DFT results

We ran r2SCAN+rVV10 on tetragonal ordered SrSe0.25S0.75 [P4/mmm] and found that its mean atoms-in-molecules (AIM) charge on Sr is 1.52 e, its mean atoms-in-molecules (AIM) charge on Se is -1.49 e and its mean atoms-in-molecules (AIM) charge on S is -1.53 e.
We ran r2SCAN+rVV10 on monoclinic RhY6Te5 [C2/m] and found that its mean atoms-in-molecules (AIM) charge on Y is 1.68 e, its mean atoms-in-molecules (AIM) charge on Rh is -2.88 e and its mean atoms-in-molecules (AIM) charge on Te is -1.44 e.
We ran r2SCAN on K3Bi2(PO4)3 [C2/c] and found that its mean atoms-in-molecules (AIM) charge on K is 0.87 e, its mean atoms-in-molecules (AIM) charge on Bi is 2.11 e, its mean atoms-in-molecules (AIM) charge on P is 3.86 e and its mean atoms-in-molecules (AIM) charge on O is -1.54 e.
We ran r2SCAN on CoNiPt [Imm2] and found that its mean atoms-in-molecules (AIM) charge on Co is 0.46 e, its mean atoms-in-molecules (AIM) charge on Ni is 0.18 e and its mean atoms-in-molecules (AIM) charge on Pt is -0.64 e.
We ran r2SCAN on RuRhP [F-43m] and found that its mean atoms-in-molecules (AIM) charge on Ru is 0.14 e, its mean atoms-in-molecules (AIM) charge on Rh is -0.10 e and its mean atoms-in-molecules (AIM) charge on P is -0.04 e.
When orthorhombic Pd2GeAs [Pmc21] is calculated with r2SCAN, the mean atoms-in-molecules (AIM) charge on Pd is -0.21 e, the mean atoms-in-molecules (AIM) charge on Ge is 0.39 e and the mean atoms-in-molecules (AIM) charge on As is 0.02 e.
We ran r2SCAN+rVV10 on monoclinic C12H11ClN2O3 [P21] and found that its mean atoms-in-molecules (AIM) charge on C is 0.25 e, its mean atoms-in-molecules (AIM) charge on H is 0.23 e, its mean atoms-in-molecules (AIM) charge on O is -1.22 e, its mean atoms-in-molecules (AIM) charge on N is -0.84 e and its mean atoms-in-molecules (AIM) charge on Cl is -0.24 e.
We ran r2SCAN+U on triclinic Li4Fe3SbP4O16 [P1] and found that its mean atoms-in-molecules (AIM) charge on Li is 0.91 e, its mean atoms-in-molecules (AIM) charge on Fe is 1.49 e, its mean atoms-in-molecules (AIM) charge on Sb is 1.50 e, its mean atoms-in-molecules (AIM) charge on P is 3.86 e and its mean atoms-in-molecules (AIM) charge on O is -1.56 e.
When orthorhombic InPd3Ca3 [Cmcm] is calculated with r2SCAN, the mean atoms-in-molecules (AIM) charge on Ca is 1.36 e, the mean atoms-in-molecules (AIM) charge on Pd is -1.31 e and the mean atoms-in-molecules (AIM) charge on In is -0.15 e.
We ran r2SCAN+rVV10 on KIn3Cl4 [P2/c] and found that its mean atoms-in-molecules (AIM) charge on K is 0.85 e, its mean atoms-in-molecules (AIM) charge on In is 0.74 e and its mean atoms-in-molecules (AIM) charge on Cl is -0.77 e.
We ran r2SCAN on SrBiNpO6 [P-31c] and found that its mean atoms-in-molecules (AIM) charge on Sr is 1.70 e, its mean atoms-in-molecules (AIM) charge on Bi is 2.00 e, its mean atoms-in-molecules (AIM) charge on Np is 2.88 e and its mean atoms-in-molecules (AIM) charge on O is -1.10 e.
We ran r2SCAN on KNaSnF6 [Pna21] and found that its mean atoms-in-molecules (AIM) charge on K is 0.91 e, its mean atoms-in-molecules (AIM) charge on Na is 0.91 e, its mean atoms-in-molecules (AIM) charge on Sn is 2.83 e and its mean atoms-in-molecules (AIM) charge on F is -0.78 e.
We ran r2SCAN on tetragonal Ga2CrMo5 [P-4m2] and found that its mean atoms-in-molecules (AIM) charge on Mo is 0.05 e, its mean atoms-in-molecules (AIM) charge on Cr is 0.42 e and its mean atoms-in-molecules (AIM) charge on Ga is -0.33 e.
We ran r2SCAN on tetragonal Pd14MnMg [P4/mmm] and found that its mean atoms-in-molecules (AIM) charge on Mg is 1.62 e, its mean atoms-in-molecules (AIM) charge on Mn is 0.98 e and its mean atoms-in-molecules (AIM) charge on Pd is -0.19 e.
When monoclinic C11H14N2O [C2/c] is calculated with r2SCAN+rVV10, the mean atoms-in-molecules (AIM) charge on C is 0.28 e, the mean atoms-in-molecules (AIM) charge on H is 0.06 e, the mean atoms-in-molecules (AIM) charge on O is -1.22 e and the mean atoms-in-molecules (AIM) charge on N is -1.34 e.
We ran r2SCAN on cubic SiO2 [Ia-3d] and found that its mean atoms-in-molecules (AIM) charge on Si is 3.37 e and its mean atoms-in-molecules (AIM) charge on O is -1.68 e.